Calculated properties

| formula | space group | case | theory | remark | formation energy [eV atom⁻¹] | observed |
|---|---|---|---|---|---|---|
| lithium lead sulfide Li2Pb2S3 | C2/m | - | GAM | - | -0.71 | - |
| CaMgAg4Au intermetallic | I-4m2 | - | LDA | doubtful: it includes the strain energy of another functional's geometry | -0.27 | - |
| Pd2Pt8Ag | C2/m | - | PBEsol | - | 0.00 | - |
| CaHfO3 | R-3 | - | r2SCAN+D3(BJ)-ATM | - | -3.66 | CaHfO3 (Pnma): formation enthalpy -433 kcal/mol (298 K) |
| nickel bismuth telluride NiBiTe | P3m1 | - | LDA | doubtful: it includes the strain energy of another functional's geometry | -0.18 | - |
| strontium yttrium sulfide Sr2YS3 | P-3m1 | - | PBEsol | - | -2.17 | - |
| Pd2AgGa intermetallic | P4/mmm | - | LDA | doubtful: it includes the strain energy of another functional's geometry | -0.43 | - |
| As3Se4 | R-3m | two-dimensional (2D) nanosheet, 1 layer | PET-OMAD-S (machine-learned potential) | doubtful: it includes the strain energy of another functional's geometry | -0.04 | - |
| LaRuNiGa2 | P4/nmm | - | r2SCAN | - | -0.53 | - |
| diantimony pentaselenide | C2/m | - | HSE06+D3(BJ) | - | -0.06 | - |
| HfPtSi | Pnma | - | PET-OMAD-S (machine-learned potential) | - | -1.17 | - |
| Zr6MnBi2 intermetallic | P-62m | - | PBEsol | - | -0.36 | - |
| wolframite-type gallium orthotantalate | - | - | HSE06 | doubtful: it includes the strain energy of another functional's geometry | -2.56 | - |
| barium copper cadmium sulfide Ba2Cu2Cd2S5 | C2/m | - | PBEsol | - | -1.09 | - |
| Cs8AgAu3Bi4 intermetallic | C2/m | - | PBEsol+D3 | - | -0.39 | - |
| Mg2Cd8S6Te3Se | Pm | - | r2SCAN | - | -0.79 | - |